Calculated properties

With r2SCAN, we obtain for a neutral N vacancy (next to 2 Mo and 3 Zr) in ZrMoN2 in P-6m2 (32-atom cell) an average outward displacement of the defect's nearest neighbors of -0.062 Å and a maximum atomic displacement in the host lattice of 0.118 Å.

Calculations on a neutral Zn vacancy (next to 6 Pt, 2 Rh and 4 Zn) in RhPt5Zn6 in P2/m (24-atom cell) with r2SCAN yield an average outward displacement of the defect's nearest neighbors of -0.028 Å and a maximum atomic displacement in the host lattice of 0.077 Å.

With HSE06, we obtain for neutral Pt on the Br site (Pt_Br) in Cs2PtCl2Br2 in No. 25 (periodic cell with 28 atoms) an average outward displacement of the defect's nearest neighbors of -0.058 Å and a maximum atomic displacement in the host lattice of 0.081 Å.

Calculations on a neutral Zr-on-Mg antisite in MgZrAuAg in F-43m (32-atom cell) with r2SCAN yield an average outward displacement of the defect's nearest neighbors of -0.011 Å and a maximum atomic displacement in the host lattice of 0.059 Å.